First-principles data

Crystal  Space group  Case  Method  Calculated smallest direct gap [eV]  measured
Hg2Zn2TeSe3  Fmm2  -  mBJ  0.888  -
CaZnO2  P-4m2  biaxial ε∥ = +0.75%, (001) plane  GLLB-SC  3.555  -
ScYO3  R3c  -  DFT-r2SCAN  5.130  -
layered perovskite Na2La2Ti3O10  -  at 8 gigapascals  DFT-PBEsol  2.156  Na2La2Ti3O10 (I4/mmm) at ambient pressure: band gap 3.5 eV (powder)
tetragonal zirconium(IV) oxide  -  uniaxially strained by +1.6% along [100]  GW (G0W0 from LDA)  5.787  ZrO2 (tetragonal, P42/nmc): smallest direct gap 5.87 eV (film, nanostructure, 5 nm layers in Al2O3 nanolaminate, Al2O3 absorption subtracted, optical transmission and reflection)
TaSbO5  I4mm  at 4 gigapascals  DFT-r2SCAN  2.658  -
Zn2SeTe  P3m1  -3.6% uniaxial strain along [0001], other dimensions held  HSE06@PBE  1.502  unstrained ZnSe0.5Te0.5 (alloy, F-43m): band gap 2.12 eV
BaSrHfZrO6  Pmmm  -  HSE06@PBE  5.346  -